Calculated properties

Formula & Symmetry & System & Method & Remark & Result \\
\hline
LaVO4 & I41/a & at 300 K & r2SCAN meta-GGA & - & intragrain lattice thermal conductivity along a for a grain size of 100 nm 4.1 W/m-K; lattice thermal conductivity along the b axis within a single 100 nm grain 4.1 W/m-K; κ$_{L}$ along c in a single 100 nm grain 3.0 W/m-K \\
AlMgON & Pca2$_{1}$ & hole carriers & r2SCAN + spin-orbit coupling & - & Seebeck coefficient (1e+18 cm⁻³ doping, 600 K) 695 uV/K; Seebeck coefficient (1e+19 cm⁻³ doping, 600 K) 497 uV/K; Seebeck coefficient (1e+20 cm⁻³ doping, 600 K) 299 uV/K; Seebeck coefficient (1e+21 cm⁻³ doping, 600 K) 110 uV/K \\
BaCd2Ge2 & I4/mmm & - & r2SCAN + spin-orbit coupling & The undoped crystal's own electrons and holes change the coefficient by 10 μV/K or more up to 10²¹ per cm³ at 300 K, up to 10²¹ at 600 K and up to 10²¹ at 900 K, and the second set's often at heavier doping and lower temperature too. Those values, of which some even have their sign reversed, hang on the overlap, and on giving electrons and holes the same relaxation time. r2SCAN can close a real gap & undoped a-axis Seebeck coefficient at room temperature 4 uV/K; undoped a-axis Seebeck coefficient at 600 K 6 uV/K; undoped a-axis Seebeck coefficient at 900 K 5 uV/K; undoped c-axis Seebeck coefficient at room temperature -6 uV/K; undoped c-axis Seebeck coefficient at 600 K -21 uV/K; undoped c-axis Seebeck coefficient at 900 K -39 uV/K \\
lanthanum tungsten oxide (La$_{2}$WO$_{6}$) & Pmn2$_{1}$ & - & r2SCAN meta-GGA & - & frequency of the most intense IR-active phonon 334 cm^-1; I$_{IR}$ of the strongest band 1679 km/mol; total IR intensity 10179 km/mol; maximum polar LO phonon wavenumber 913 cm^-1 \\
strontium tantalum oxide (SrTa$_{2}$O$_{6}$) & C2/m & 600 K & r2SCAN meta-GGA & - & frequency at which the normalised accumulated lattice thermal conductivity for 100 nm crystallites reaches 50% 76 cm^-1; frequency at which the normalised accumulated lattice thermal conductivity for 100 nm crystallites reaches 90% 464 cm^-1 \\
zinc gallium oxide (Zn$_{2}$Ga$_{2}$O$_{5}$) & R3m & - & r2SCAN meta-GGA & - & powder SHG coefficient 0.96 pm/V; largest nonlinear optical coefficient d with fundamental and second harmonic polarised in the same direction 1.37 pm/V; Miller's ratio 0.034 pm/V \\
wurtzite BeS & P6$_{3}$mc & - & r2SCAN meta-GGA & signs depend on the cell's orientation & SHG coefficient d$_{33}$ 3.80 pm/V; SHG coefficient d$_{31}$ -1.12 pm/V \\
barium chromium tantalum oxide (Ba$_{2}$CrTaO$_{6}$) & Fm$\bar{3}$m & - & HSE06 hybrid DFT & - & clamped-ion dielectric permittivity ε(∞) 4.71; refraction index 2.17; n$_{max}$ − n$_{min}$ 0.000; reflectance R (hν < E$_{g}$) 0.136; electronic polarizability α$_{e}$ 17.3 Å³ per formula unit \\
barium vanadium sulfide (Ba$_{3}$V$_{2}$S$_{7}$) & P6$_{3}$ & - & r2SCAN+rVV10 and PBEsol+U & - & elastic tensor component C$_{11}$ 58.7 GPa; elastic tensor component C$_{12}$ 34.8 GPa; elastic tensor component C$_{13}$ 25.7 GPa; elastic tensor component C$_{33}$ 71.1 GPa; elastic tensor component C$_{44}$ 19.5 GPa \\
Ag$_{2}$P$_{2}$O$_{5}$F$_{2}$ & C2/c & n-type conduction & HSE06 + spin-orbit coupling & - & peak relaxation-time-normalized power factor at room temperature 2.9 ×10¹⁰ W/(m K² s); peak relaxation-time-normalized power factor at 600 K 8.3 ×10¹⁰ W/(m K² s); peak relaxation-time-normalized power factor at 900 K 15 ×10¹⁰ W/(m K² s) \\
Cu$_{2}$BiLaO$_{2}$Se$_{2}$ & P4mm & - & r2SCAN meta-GGA & without LO-TO splitting & highest phonon wavenumber at q = 0 (without LO–TO splitting) 430 cm^-1 \\
CaSeO3 & P21/c & at 300 K & r2SCAN meta-GGA & - & cubic force at classical thermal amplitudes (% of harmonic) 16; percentage contribution of four-phonon processes to the scattering of heat-carrying phonons 10; coherences' conductivity κ$_{C}$ as a percentage of total lattice thermal conductivity 13 \\